First-principles data

Formula	Case	Method	Remark	Average magnitude of C_Q(⁷¹Ga) over 7 such Ga sites [MHz]	Magnitude of the weakest ⁷¹Ga NMR quadrupolar coupling C_Q among 7 such Ga sites [MHz]	Maximum magnitude of C_Q(⁷¹Ga) over 7 such Ga sites [MHz]	⁷¹Ga NMR C_Q magnitude spread (1σ, 7 sites where that atom is Ga) [MHz]	Size of the quadrupole coupling C_Q of ⁷¹Ga (mean over the 3 sites where it's bonded to 3 O and 1 H) [MHz]	Size of the quadrupole coupling C_Q of ⁷¹Ga (mean over the 4 sites where it's bonded to 4 O and 1 H) [MHz]
amorphous InGaZnO4 of low density (5.53 g/cm³)	nearest metal to an H on metal at interstitial H (charge -1)	HSE06 on r²SCAN geometries	such values missed their lab check; a learned potential made the glass; most sites include a lasting rearrangement of the glass; most sites probably have a lower form	21.8	7.9	34.8	9.5	30.2	15.5